First-principles data

When tetragonal AuIr₂ (space group No. 139) is calculated with PBEsol, the Debye temperature from elastic constants is 300.5 K.
When tetragonal Hg₂MgTe₄Zn (space group No. 115) is calculated with PBEsol, the Debye temperature from elastic constants is 160.1 K.
When orthorhombic Ca₂GaIrRuSi (space group No. 25) is calculated with PBEsol, the Debye temperature from elastic constants is 309.2 K.
When orthorhombic AuCuK₂O₄ (space group No. 38) is calculated with PBEsol, the Debye temperature from elastic constants is 236.8 K.
We ran PBEsol on MgZnSn2O6 (space group R3) and found that its Debye temperature from elastic constants is 475.4 K.
We ran PBEsol on tetragonal Ba₃Se₅Ti (space group No. 140) and found that its Debye temperature from elastic constants is 216.5 K.
When monoclinic GaIn₃N₂PSb (space group No. 8) is calculated with PET-OMAD-S (machine-learned potential), the Debye temperature from elastic constants is 270.1 K.
When HfZrLi2 (space group P4mm) is calculated with PBEsol, the Debye temperature from elastic constants is 230.4 K.
When rhombohedral AlAsTeZn (space group No. 160) is calculated with PBEsol, the Debye temperature from elastic constants is 286.0 K.
When trigonal HKNaP (space group No. 156) is calculated with PBEsol, the Debye temperature from elastic constants is 277.5 K.
When tetragonal C₄Cr (space group No. 128) is calculated with PET-OMat-S (machine-learned potential), the Debye temperature from elastic constants is 545.4 K.
We ran LDA on tetragonal Cs₂K₂Mg₄P₃Sb (space group No. 107) and found that its Debye temperature from elastic constants is 236.1 K.
We ran PBEsol on rhombohedral O₃SiZn (space group No. 167) and found that its Debye temperature from elastic constants is 466.4 K.
We ran PBEsol on tetragonal AuNb (space group No. 123) and found that its Debye temperature from elastic constants is 294.4 K.
When triclinic Ag₂Cl₃HgI (space group No. 1) is calculated with PBEsol, the Debye temperature from elastic constants is 92.66 K.
When trigonal H₂SeSr₂ (space group No. 164) is calculated with BEEF-vdW, the Debye temperature from elastic constants is 297.2 K.
We ran HSE06 on tetragonal CuHfZr₂ (space group No. 123) and found that its Debye temperature from elastic constants is 305.9 K.
We ran PBEsol on monoclinic InLu₂S₃Sc₆ (space group No. 12) and found that its Debye temperature from elastic constants is 297.9 K.
We ran PBEsol on HfGeO4 (space group I41/amd) and found that its Debye temperature from elastic constants is 513.0 K.
When monoclinic ordered PbSe₀.₅S₀.₅ (space group No. 12) is calculated with LDA, the Debye temperature from elastic constants is 226.7 K.
We ran HSE06 on tetragonal CdMg₂Se₅Zn₂ (space group No. 119) and found that its Debye temperature from elastic constants is 243.9 K.
We ran PBEsol on orthorhombic BaMg₂O₃ (space group No. 71) and found that its Debye temperature from elastic constants is 515.9 K.
When monoclinic BiPSr₂Zn (space group No. 11) is calculated with PBEsol, the Debye temperature from elastic constants is 203.2 K.
When tetragonal IrNiPtTa (space group No. 119) is calculated with PBEsol, the Debye temperature from elastic constants is 369.1 K.
When trigonal S₂SeSr₃ (space group No. 164) is calculated with PBEsol, the Debye temperature from elastic constants is 309.2 K.
We ran PBEsol on rhombohedral Be₃Cd₂Te₇Zn₂ (space group No. 160) and found that its Debye temperature from elastic constants is 229.1 K.
We ran PBEsol on rhombohedral CaCl₆In₂Pb (space group No. 146) and found that its Debye temperature from elastic constants is 134.2 K.
We ran PBEsol on monoclinic AsAuTe₄ (space group No. 12) and found that its Debye temperature from elastic constants is 191.2 K.
When Ga2O3 (C2/m) is measured, the Debye temperature is 738 K. When beta-Ga₂O₃ is calculated with r2SCAN, the Debye temperature from elastic constants is 546.8 K.
When monoclinic Ba₂Br₂HgOS (space group No. 8) is calculated with SevenNet-0 (machine-learned potential), the Debye temperature from elastic constants is 144.3 K.
We ran PET-OMAD-S (machine-learned potential) on SnSi5 (space group Imm2) and found that its Debye temperature from elastic constants is 414.3 K.
We ran PBEsol on monoclinic ZnC₄H₄Se₄ (space group No. 5) and found that its Debye temperature from elastic constants is 209.2 K.